DFT-r2SCAN run on WAl5 (P-1, #2), neutral vacant Al site (next to 9 Al and 3 W), supercell of 36 atoms, under tungsten-rich conditions finished: formation enthalpy = 1.06 eV
HSE03 run on CaZn (R-3m, #166), Zn-site Li, 1 out of 14 finished: DOS within ~0.4 eV of E_F = 0.677 states/eV per atom
r2SCAN+D3(BJ)-ATM+SOC run on GaAl5Sb6 (R3, #146), neutral Sb-on-Ga antisite defect, 48-atom cell, μ_i = μ_i(pure element) (remark: doubtful: it includes the strain energy of another functional's geometry) finished: formation enthalpy = 1.82 eV
PBEsol+DMFT run on Ba2MoWO6 (Fm-3m, #225) finished: calculated VBM–CBM gap = 0.00 eV
DFT (LDA) run on Sc2STe2 (Cm), sheet, 1 layer finished: energy of cleavage = 0.22 J/m²
DFT-r2SCAN run on Ca3Zn2Ga9 (C2/m), Hg substituting for Ga (12-fold site), 1 in 18 finished: lattice parameter a = 13.50 Å, unit-cell edge length b = 9.800 Å, lattice parameter c = 4.296 Å, mean distance between the dopant and its 12 nearest neighbours = 3.049 Å, relative change in volume per atom = 1.071 %
DFT-PBEsol run on Sr3Bi2 (P-3m1), (11-20) surface, 11.2 Å film (remark: doubtful: the gap is so narrow that the bands may be crossed or inverted) finished: calculated VBM–CBM gap = 0.14 eV
r2SCAN+D3(BJ) run on TaS2 (R-3m, #166), Ta-site Ni, 1 out of 8 finished: DOS within ~0.4 eV of E_F = 0.372 states/eV per atom, spin polarization near the Fermi level = 7.09 %, net spin magnetisation per cell = 2.026 Bohr magnetons, largest single-site spin moment (m_max) = 1.335 Bohr magnetons
PET-OMAD-S (machine-learned potential) run on La2IrAu3Ga4 (C222), Cu substituting for Au (5-fold site), 1 in 9 finished: substitution energy E_sub = 0.61 eV
N12 run on Ru4FeGa5 (P4/mmm), (101) surface, 11.7 Å film (remark: doubtful: it includes the strain energy of another functional's geometry) finished: E_surf = 2.42 J/m²
DFT-r2SCAN run on La3MnGaSe7 (P63, #173) (remark: not the ground state) finished: largest single-site spin moment (m_max) = 4.471 Bohr magnetons
DFT-r2SCAN run on SrMgPt2Si2 (11-20) (P-3m1, #164), thickness t = 8.5 Å finished: WF = 3.74 eV
DFT-r2SCAN run on In2Ga2TeS3 (Fmm2, #42) finished: formation enthalpy = -0.55 eV per atom
SevenNet-l3i5 (machine-learned potential) run on ordered W0.625Mo0.375 (Pmm2, #25), neutral vacant W site (site 1 of 5), supercell of 32 atoms, under tungsten-rich conditions finished: formation enthalpy = 3.48 eV
DFT-PBEsol run on NbFeP (010) (Pnma, #62), thickness t = 7.1 Å finished: E_surf = 3.22 J/m²
PBE0 run on Cd7ZnTe8 (P3m1), neutral O interstitial, 48-atom cell finished: calculated widest DOS gap near the Fermi level E_F = 2.200 eV, calculated electronic gap between occupied and empty levels = 2.200 eV
DFT-HSE06 run on TbNi2P2 (100) (I4/mmm, #139), thickness t = 7.7 Å finished: magnetic moment per atom = 1.32 μ_B/atom
DFT-HSE06 run on CoPtCu (P4mm), (110) surface, 7.6 Å film finished: WF = 4.75 eV
DFT-HSE06 run on ordered In0.6Ga0.4Sb (100) (I-4m2, #119), thickness t = 4.5 Å finished: electron affinity (EA) = 3.79 eV
DFT-HSE06 run on Pt4NiCu5, (100) film, about 13 Å thick (on the ordered crystal's own axes), with Co for the outermost Cu finished: WF = 4.55 eV
TASK run on In3AlSe6 (Cm), Hg substituting for In (4-fold site), 1 in 12 (remark: doubtful) finished: net spin magnetisation per cell = 0.982 Bohr magnetons
TM run on YB6 (Pm-3m, #221), Y-site Ru, 1 out of 8 finished: DOS within ~0.4 eV of E_F = 0.119 states/eV per atom
DFT-PBEsol run on Mg3Sc4Al (110) (P4/mmm, #123), thickness t = 4.9 Å finished: WF = 3.69 eV
DFT-r2SCAN run on ScInGaN3 (C2/m, #12), Ga-site Cd (site 1 of 2), 1 out of 4 finished: lattice parameter a = 16.52 Å, unit-cell edge length b = 3.219 Å, lattice parameter c = 5.476 Å, mean distance between the dopant and its 6 nearest neighbours = 2.322 Å, relative change in volume per atom = 3.022 %